Simulation summary

crystal  space group  method  result
In$_2$Pd$_8$La  C2/m  r2SCAN  average La Bader charge 1.46 e; average Pd Bader charge -0.37 e; average In Bader charge 0.74 e
Cr$_3$H$_9$S$_2$O$_{15}$  P1  r2SCAN+U+rVV10  electron band mass 8.10 m0
V$_3$SI$_3$Br$_4$  Cm  r2SCAN+U+rVV10  E$_f$ -0.83 eV/atom
Rh$_2$Fe$_2$Cr  C2/c  r2SCAN  distance between nearest iron atoms 2.59 Å; distance between the nearest chromium and rhodium atoms 2.60 Å